Simulation summary

Q: What does DFT (r2SCAN) give for NaGaCl2F2 (space group Cmcm)?
A: The energy separation ΔE to the next valence band is 0.10 eV.